We ran HSE06 on substitutional S next to a H interstitial in diamond-cubic Ge (space group Fd3̄m) (at the measured lattice, charge +1, C3v symmetry, local vibrational mode: the 3rd highest of 3, 2-fold degenerate) (remark: the cell may be too small) and found that its harmonic wavenumber (64-site cell, one k-point) is 315 cm-1. We ran optB86b-vdW on r²SCAN geometries on Nb migration by the vacancy mechanism in Ta2AlC (space group P63/mmc) (on Al's site, paired with a vacancy of Al) (remark: not checked against measurements; activation energies built on it missed their lab check) and found that its migration barrier (within the (001) plane) is 1.21 eV and its top of the highest hop in which the guest moves (above the lowest guest-vacancy pair) is 1.21 eV. When an O atom (of a hydroxyl; neighbours Zn at 2.00 Å (which has 5 O), Zn at 2.05 Å (4 O), In at 2.21 Å (5 O); H at 1.001 Å; 1.0 Å from the defect) at interstitial H (charge +1; as a hydroxyl; nearest metals Zn at 2.4 Å, Zn at 2.4 Å, In at 2.5 Å, Ga at 2.6 Å and Ga at 2.9 Å) in InGaZnO₄ (amorphous, quench rate = 3 K/ps) is calculated with r²SCAN with a full core hole (remark: such values missed their lab check; a learned potential made the glass; includes a lasting rearrangement of the glass), the shift of the onset of the O K-edge absorption (relative to the same atom without the defect) is 1.86 eV and the shift of the centroid of the O K-edge absorption (relative to the same atom without the defect) is 1.08 eV. When a slab model of the tetragonal Hf₀.₅Zr₀.₅O₂ (101) surface (P42/nmc, free-standing, 6 cation layers) (indexed on a 3.6 × 3.6 × 5.2 Å cell, Hf and Zr in alternate planes, 1×2 cell, bare, doped with 1 Si for Hf per 90 Å² cell, dopants in the middle layers) is calculated with r²SCAN+rVV10 (remark: not checked against measurements), the solution energy (taking up α-cristobalite and giving off monoclinic HfO2) is 0.680 eV per Si. We ran r²SCAN-D4//ωB97X-D3(BJ) on RuF₅ + SiH(CH₃)₃ → RuHF₄ + SiF(CH₃)₃ (gas-phase ligand exchange) (remark: not checked against measurements) and found that its activation enthalpy at 298 K (from separated reactants, quartet path) is -99.7 kJ/mol. We ran DD-PBE0 on HSE06 geometries on substitutional Cd on the Zr site in monoclinic ZrO₂ (space group P2₁/c) (charge -1, spin 1/2, about C1 symmetry, nucleus: Zr with 7 O at 2.06 to 2.29 Å, 2.15 Å from the atom with the most spin) (remark: this charge is never the stable one; the isotropic part is numerically unsure by about 3 MHz; the isotropic part lacks core polarization) and found that its isotropic ⁹¹Zr hyperfine coupling a is 10.1 MHz. When a near-interface Si vacancy in Al₂O₃/Si(001) (4.6 Å into the Si from interface 2, the lower (001) face of Si against Al2O3, at a site bonded to 4 Si) is calculated with r2SCAN (remark: one site in one model; the same calculation in HSE06 missed its lab check), the effective correlation energy U (charge +1) is 0.24 eV. When an O atom (neighbours Ga at 1.88 Å (which has 4 O), Ga at 1.93 Å (4 O), Ga at 1.94 Å (5 O); 2.36 Å from the defect) at an O vacancy (charge 0; the missing O was bonded to 3 Ga; nearest metals Ga at 1.5 Å, Ga at 1.6 Å, Ga at 2.1 Å, Ga at 3.2 Å and Ga at 3.4 Å) in amorphous Ga2O3 (1 eV broadening, energy scale calibrated to ZnO's measured peak) is calculated with r²SCAN with half a core hole (remark: not checked against measurements; a learned potential made the glass), the peak cross-section of the O K-edge absorption (1st of 4 peaks) is 0.89 Mb, the peak cross-section of the O K-edge absorption (2nd of 4 peaks) is 0.88 Mb, the peak cross-section of the O K-edge absorption (3rd of 4 peaks) is 1.03 Mb and the peak cross-section of the O K-edge absorption (4th of 4 peaks) is 1.03 Mb. When substitutional Ag on the Zn site next to substitutional N on the O site in zincite (ZnO) (charge +2, spin 1, about Cs symmetry, nucleus: Zn with 3 O at 1.91 to 1.93 Å and 1 N at 2.05 Å, 2.05 Å from the atom with the most spin) is calculated with DD-PBE0 on HSE06 geometries, the quadrupole coupling eQVzz/h of ⁶⁷Zn is 35.3 MHz and the net spin on the atom (in its Voronoi cell) is 0.049 electrons. When PtCl₂(CO)₂ on the Si-terminated PtSi(011) surface (axes b < a < c) with a precoverage of 17.7 Pt per nm² (1.58 nm² surface supercell) is calculated with rev-vdW-DF2 (remark: this method missed its lab check on clean surfaces; the surface itself rearranges; an adsorbed state may be short-lived), the adsorption energy (negative if bound) is -2.70 eV. We ran r²SCAN+rVV10 on the band of the Hf-O stretch of OH bonded to Al and Hf (mixed with the Al-O stretch of OH bonded to Al and Hf; one mode per cell) at the reacting site after the step Hf-O-H* + AlMe3 → Hf-O-AlMe2* + CH4 (earlier: HfCl4 binds at O-H and loses Cl as HCl, then H2O replaces the grafted group's Cl with OH, releasing HCl (three times)) on OH-terminated α-cristobalite SiO₂(101) with 4.9 single Si-OH groups per nm² (1.6 nm² supercell) (remark: the product may have lower forms) and found that its mean length of the stretching bonds is 2.072 Å, its Cartesian force constant between the bond's two atoms (along the bond) is 11.3 eV/Å² and its share of the named motion in the band is 35 %. When Rh(acac)(CO)2 adsorbed on Rh(211) precovered with 7.9 NH per nm² (1.78 nm² cell, acac: acetylacetonate) is calculated with optB88-vdW//rev-vdW-DF2 (remark: the same calculation in rev-vdW-DF2 missed its lab check on clean surfaces; an adsorbed state may be short-lived; it binds differently on the clean surface), the change in adsorption energy from the clean surface (positive if weaker) is 2.02 eV.